formula	space group	case	theory	remark	result	experimental value
CdHg3Te4	R3m	-	r2SCAN+D3(BJ)-ATM	-	calculated band gap 0.00 eV	-
Cu2CdSiS2Te2	C2	uniaxial [001] strain of +1%	BEEF-vdW	-	energy difference ΔE with respect to the unstrained lattice 0.283 meV/atom; stress along the uniaxial loading direction (positive for tension) 0.406 GPa	-
SrCaSe6	P-4	-	AM05	-	hole effective mass (harmonic mean over directions) 1.550 m_e	-
nickel gold telluride (NiAuTe)	F-43m	-	GGA-PBEsol	-	θ_D from the mean sound velocity 133.8 K	-
MnPt	Pmma	-	r²SCAN	not the ground state; doubtful	net magnetic moment μ 2.29 Bohr magnetons per atom	-
magnesium platinum germanide (Mg3Pt3Ge)	R-3m	-	mBEEF	-	V/N 16.7 A^3/atom	-
LuAu5	F-43m	-	HSE06	-	bulk elastic modulus 127 GPa	-
HfSn2S3Se3	P3m1	-	HSE06+D3(BJ)	-	calculated band gap 1.29 eV	-
baddeleyite titanium dioxide	-	-	HSE06	-	calculated band gap 3.83 eV	TiO2 (TiO2(B)): band gap = 3.0 eV (n-type)
LaScAl2 intermetallic	P4/mmm	-	GGA-PBEsol	without LO-TO splitting	top zone-centre optical mode 256 1/cm	-
ordered CaTe0.25Se0.75	Pm-3m	-	SCAN	doubtful: it includes the strain energy of another functional's geometry	E_form -2.13 eV/atom	-
B2 ScRh	Pm-3m	-	GGA-PBEsol	-	polycrystalline shear modulus in the Voigt-Reuss-Hill approximation 61.78 GPa; Hill Young's modulus E_H 163.5 GPa; elastic constant C11 238.5 GPa; elastic constant C12 112.0 GPa; elastic constant C44 60.82 GPa; Poisson's ratio (Voigt–Reuss–Hill average) 0.323	-